Formula	Space group	System	measured	Theory	Remark	Result
LaScNb2O8	I-4	-	-	DFT-PBEsol	-	density 5.628 g cm⁻³; mean distance to the closest neighbouring atom 1.951 Å; unit cell dimension a 5.187 Å; c 10.92 Å; average distance from La to its 8 nearest neighbors 2.427 Å; average distance from Sc to its 8 nearest neighbors 2.271 Å
As1 Co1 Mn1(100) surface	P4/nmm	slab thickness = 9.0 Å	-	DFT-PBEsol	doubtful	mean density of states in a window of roughly ±0.2 eV centred on E_F 0.599 states/eV per atom; spin polarization near the Fermi level -5.66 %
ordered In0.5Al0.5Se0.5Te0.5	-	isolated sheet	-	revPBE+D3	doubtful	E_vac − E_CBM 4.1 eV
C1 Re2	P6_3/mmc	Mn_{Re} center, substituted fraction x = 1/16	-	DFT-PBEsol	-	unit cell dimension a 2.827 Å; c 9.792 Å; average distance from the dopant site to its 3 nearest neighbors 2.068 Å; change in average atomic volume -1.270 %
C1 S1 Sc2	P3m1	-	-	MACE-MPA-0 (machine-learned potential)	-	mean atomic volume 19 Å^3/atom
B20 PtAl	P213	(001) surface, 4.9 Å film	-	DFT-PBEsol	-	surface formation energy 1.6 J/m²
Ge2Sb2Te5 (GST)	P-1	-	Ge2Sb2Te5 (layered tetradymite-like, P-3m1): formation enthalpy -96.16 kJ/mol (298 K, silver-saturated, extrapolated from 455-505 K, EMF of galvanic cells)	LAK	doubtful: it includes the strain energy of another functional's geometry	formation enthalpy 0.1 eV per atom
rhombohedral lithium niobate(11-20) surface	R3c	slab thickness = 10.4 Å	LiNbO3 (R3c): electron affinity 1.5 eV	DFT-PBE	-	E_vac − E_CBM 3.5 eV
As1 Mn1 Na1	P4/nmm	Mg_{Mn} center, substituted fraction x = 1/8	-	DFT-PBE	-	computed largest gap near E_F 0.386 eV; computed electronic gap between occupied and empty levels 0.386 eV
face-centered cubic silver	-	-	Poisson's ratio 0.379 (polycrystal, 291 K, worked), longitudinal speed of sound 3.6 km/s (approximate), transverse speed of sound 1.61 km/s (isotropic), Debye temperature 215 K (representative value)	DFT-PBEsol	-	Hill-averaged Poisson ratio 0.365; polycrystalline P-wave velocity 3.943 km/s; transverse wave speed c_T in a polycrystalline solid 1.819 km/s; θ_D from elastic constants 239.0 K
HfZrO4	I41/a	Y substituting for Zr, 1 in 4	-	DFT-PBE	doubtful: it includes the strain energy of another functional's geometry	energy of substitution 2.1 eV
antifluorite lithium oxide(110) surface	-	slab thickness = 8.2 Å	-	DFT-PBE	-	mean distance to the closest neighbouring atom 1.956 Å; slab thickness d between the centres of the outermost atoms 6.480 Å; separation of the closest pair of atoms 1.928 Å
rhombohedral bismuth triiodide	R-3	isolated sheet, number of layers: 2	-	revTPSS	doubtful: the result may have an error that comes from the set-up or the analysis	m_e* 0.43 m0
Ni2 Si2 Y1(100) surface	I4/mmm	slab thickness = 5.9 Å	-	DFT-PBE	-	mean density of states in a window of roughly ±0.2 eV centred on E_F 0.596 states/eV per atom
ordered GaP0.5As0.25Sb0.25(11-20) surface	R3m	slab thickness = 10.2 Å	-	DFT-PBE	-	mean distance to the closest neighbouring atom 2.421 Å; slab thickness d between the centres of the outermost atoms 9.319 Å; separation of the closest pair of atoms 2.341 Å
beta-Ge3N4	P63/m	-	-	PBE0@PBE	-	computed energy band gap 4.1 eV
L10 FeNi	-	-	-	WC	doubtful: it includes the strain energy of another functional's geometry	alloy formation energy referenced to the Fm-3m phases of nickel and iron -82.66 meV per atom
ordered PbSe0.75S0.25	Pm-3m	-	-	PET-OMAD-S (machine-learned potential)	-	bulk elastic modulus 49 GPa
AlNbO4 (aluminum niobate)	Cmmm	-	-	DFT-PBE	-	computed lowest direct bandgap 1.414 eV
ordered GaTe0.25Se0.75	P3m1	-	-	r2SCAN0	-	computed largest gap near E_F 2.250 eV; computed electronic gap between occupied and empty levels 2.250 eV
hexagonal cadmium sulfide(10-10) surface	-	slab thickness = 10.9 Å	bulk CdS (P63mc): band gap 2.4 eV (bulk)	PBE+D3(BJ)	-	computed lowest direct bandgap 1.453 eV
Mo1 Nb1 S2 Se2	P3m1	neutral V_{S} center (next to 3 Mo), supercell size: 24 atoms	-	DFT (LDA)	-	mean density of states in a window of roughly ±0.4 eV centred on E_F 0.487 states/eV per atom
VNbS4	Cmmm	(100) surface, 16.4 Å film	-	DFT-PBEsol	-	mean distance to the closest neighbouring atom 2.317 Å; slab thickness d between the centres of the outermost atoms 15.86 Å; separation of the closest pair of atoms 2.237 Å
Ba1 Hg1 O2	R-3m	neutral V_{Hg} center, supercell size: 28 atoms	-	DFT-r2SCAN	-	computed largest gap near E_F 2.246 eV; computed electronic gap between occupied and empty levels 0.577 eV
Sc4In4AlGaN10	Pm	-	-	DFT-PBEsol	-	formation enthalpy -0.8 eV per atom
Zn2SiO4	I-42d	neutral Zn interstitial, 28-atom cell, from the pure elements	-	PET-OMat-S (machine-learned potential)	-	E_form 4.1 eV
Au1 Ni2 Ti1 Zn2(110) surface	P4mm	slab thickness = 8.4 Å	-	r2SCAN+rVV10	doubtful: it includes the strain energy of another functional's geometry	surface formation energy 1.8 J/m²
S1 Sb2 Te2	R3m	-	-	PBE+D3(BJ)	-	mean atomic volume 28 Å^3/atom
ScAlO3 (scandium aluminate)	C2/m	(001) slab, slab thickness = 5.8 Å	-	DFT-PBEsol	-	ionization potential 6.6 eV
Pd1 Pt1 Si2(100) surface	Pmn2_1	slab thickness = 5.3 Å	-	DFT-PBE	-	work function Φ 4.7 eV
C1 N2 Ti2 Zr1	I4mm	P_{N} center (next to 2 Ti and 4 Zr), substituted fraction x = 1/10	-	DFT (LDA)	doubtful: it includes the strain energy of another functional's geometry	energy of substitution 5.1 eV
NiO (nickel oxide)	R-3m	neutral V_{Ni} center, O-rich limit, 28-atom supercell	-	DFT-PBEsol	doubtful	E_form -1.4 eV